vdW-DF3-opt1 gives v(V)⁰ (site 2 of 2) in V4AuCuC2 (space group P-6m2, no. 187) (32-atom cell, from the pure elements) (remark: doubtful: it includes the strain energy of another functional's geometry) an energy of formation of 3.87 eV.
DFT-r2SCAN predicts that a (010) film of WIrRh (about 9 Å thick (on the ordered crystal's own axes), with Ru for the outermost Ir) has a near-Fermi-level density of states (DOS, window half-width ≈ 0.2 eV) of 1.113 states/eV per atom.
r2SCAN+SOC gives La(Ti)⁰ in LaTi2Rh2 (space group I4/mmm, no. 139) (25-atom cell) a near-Fermi-level density of states (DOS, window half-width ≈ 0.4 eV) of 0.856 states/eV per atom.
optB86b-vdW predicts that Ni(Sn)⁰ (9-fold site) in Ca2NiSn2 (space group C2/m, no. 12) (30-atom cell, from the pure elements) (remark: doubtful: it includes the strain energy of another functional's geometry) has an energy of formation of 1.72 eV.
DFT-r2SCAN gives Ti2MoCu (space group Fm-3m, no. 225) a near-Fermi-level density of states (DOS, window half-width ≈ 0.2 eV) of 0.777 states/eV per atom and a ⟨v_F⟩ of 3.580 10⁵ m/s.
r2SCAN+D4 gives Au(Cd) (next to 4 Se) in Cd3Zn2Se2Te3 (space group Cm, no. 8) (1 in 9) (remark: doubtful: it includes the strain energy of another functional's geometry) a substitutional energy of 2.32 eV.
HISS predicts that Ba2InTe4 (001) (space group P2_1/m, no. 11) (9.3 Å film) (remark: doubtful) has a work function φ of 3.30 eV.
r2SCAN+rVV10 gives W3As5Br (space group C2/m, no. 12) (close pair) a near-Fermi-level density of states (DOS, window half-width ≈ 0.4 eV) of 0.411 states/eV per atom.
DFT-PBEsol gives MnFe2Ni (110) (space group P4mm, no. 99) (5.2 Å film) a magnetization M of 2.37 μ_B/atom.
N12 gives Mg(Ag) (next to 6 Ag and 6 Pd) in Pd4Ag5 (space group I4/mmm, no. 139) (1 in 15) (remark: doubtful) a near-Fermi-level density of states (DOS, window half-width ≈ 0.4 eV) of 0.443 states/eV per atom.
DFT-r2SCAN gives V(Ga)⁰ (8-fold site) in FeCo4Ga3 (space group P4/mmm, no. 123) (32-atom cell) a near-Fermi-level density of states (DOS, window half-width ≈ 0.4 eV) of 0.427 states/eV per atom, a spin polarization P close to the Fermi level of 19.40 % and a largest atomic spin magnetic moment of 3.074 μ_B.
MACE-MPA-0 (machine-learned potential) gives V(Al)⁰ (next to 9 Al and 3 Cu) in CoCu2Al3 (space group P3m1, no. 156) (54-atom cell, from the pure elements) an energy of formation of 0.73 eV.
DFT-r2SCAN gives Ru(Nb) in fergusonite LaNbO4 (25% Ru) an a-axis lattice constant of 7.276 Å, a unit-cell parameter b of 11.53 Å, a c lattice constant of 5.159 Å, an average distance from the dopant site to its 4 nearest neighbors of 1.856 Å and a volume change per atom of -1.286 %.
vdW-DF-cx predicts that H(i)⁰ in RbKSe5 (space group Cm, no. 8) (28-atom cell, from the pure elements) (remark: doubtful: it includes the strain energy of another functional's geometry) has an energy of formation of 0.65 eV.
r2SCAN+SOC predicts that the (010) surface of Zr2Ta3Ge4 (space group P21/c) (6.9 Å film) has a near-Fermi-level density of states (DOS, window half-width ≈ 0.2 eV) of 0.606 states/eV per atom.
DFT-HSE06 gives TiNbMoAl (110) (space group P4mm, no. 99) (6.9 Å film) a theoretical VBM–CBM gap of 0.00 eV.
PET-OMat-S (machine-learned potential) gives LaPd8In2 (010) (space group P-1, no. 2) (6.2 Å film) a γ_surf of 1.11 J/m^2.
r2SCAN+D3(BJ) predicts that Hf(Y) in CsYZnTe3 (space group Cmcm, no. 63) (1 in 6) has a net μ_spin per cell of 1 μ_B and a largest atomic spin magnetic moment of 0.504 μ_B.
r2SCAN+rVV10 predicts that Cu2CdGeS3Se (010) (space group Cm, no. 8) (11.7 Å film) has a conduction band minimum below the vacuum level of 4.51 eV.
PBEsol+DMFT predicts that the (001) surface of Ta5Mo2 (space group C2/m) (7.2 Å film) has a largest lasting magnetic moment of any d shell in the paramagnetic regime of 0.118 μ_B, an instantaneous d-shell moment (maximum over sites) of 1.757 μ_B and a quasiparticle mass enhancement of 1.046.
r2SCAN-L gives Pb(Zr) (6-fold site) in Zr3AlC2 MAX phase (1 in 18) (remark: doubtful: it includes the strain energy of another functional's geometry) a substitutional energy of 7.55 eV.
TM gives the (010) surface of InGaS2Se (space group Cm) (3.8 Å film) a theoretical VBM–CBM gap of 2.41 eV.
DFT-PBEsol gives the (010) surface of Bi3PS3 (space group P21/m) (8.1 Å film) a γ_surf of 0.37 J/m^2.
DFT-r2SCAN predicts that CdHg3STe3 (space group Pmm2, no. 25) has a volume per atom of 32.8 Å³/atom.